* wurtzite AlN doped with 8.33% Dy on the cation sites, no applied stress, one SQS realization with cell contents Al$_{44}$Dy$_{4}$N$_{48}$: DFT-PBEsol longitudinal bulk acoustic wave velocity along the c axis, open circuit 9.22 km s⁻¹
* wurtzite AlN with Be on 12.5% of the cation sites and Ti on 12.5% of the cation sites, stress-free, one quasi-random Al36Be6Ti6N48 cell: DFT-HSE06 longitudinal bulk acoustic wave velocity along the c axis, open circuit 9.84 km s⁻¹
* wurtzite GaN with Be on 8.33% of the cation sites and Si on 8.33% of the cation sites, stress-free, one quasi-random Ga40Be4Si4N48 cell: r2SCAN+rVV10 (remark: not checked against measurements) longitudinal bulk acoustic wave velocity along the c axis, open circuit 8.40 km s⁻¹
* wurtzite Al$_{0.75}$Sc$_{0.25}$N doped with 16.7% Y on the cation sites, (0001) film, equibiaxial strain 0%, one SQS realization, cell contents Al$_{28}$Sc$_{12}$Y$_{8}$N$_{48}$: DFT-r2SCAN (remark: not checked against measurements) longitudinal bulk acoustic wave velocity along the c axis, open circuit 8.05 km s⁻¹
* wurtzite Al$_{0.67}$Sc$_{0.33}$N co-doped with Ca (2.08% of cation sites) and Hf (2.08% of cation sites), no applied stress, one SQS realization with cell contents Al$_{30}$Sc$_{16}$HfCaN$_{48}$: DFT-r2SCAN longitudinal bulk acoustic wave velocity along the c axis, open circuit 8.45 km s⁻¹
* Y-doped wurtzite AlN (8.33% of cations replaced), dopants in full columns along [0001], no applied stress or strain, modeled with an Al$_{44}$Y$_{4}$N$_{48}$ cell: r2SCAN+rVV10 longitudinal bulk acoustic wave velocity along the c axis, open circuit 10.43 km s⁻¹
* wurtzite Al$_{0.67}$Sc$_{0.33}$N doped with 16.7% In on the cation sites, no applied stress, one SQS realization with cell contents Al$_{24}$Sc$_{16}$In$_{8}$N$_{48}$: DFT-PBEsol longitudinal bulk acoustic wave velocity along the c axis, open circuit 7.49 km s⁻¹
* wurtzite Al$_{0.75}$Sc$_{0.25}$N co-doped with Mg (2.08% of cation sites) and Si (2.08% of cation sites), no applied stress, one SQS realization with cell contents Al$_{34}$Sc$_{12}$SiMgN$_{48}$: DFT-PBEsol longitudinal bulk acoustic wave velocity along the c axis, open circuit 9.04 km s⁻¹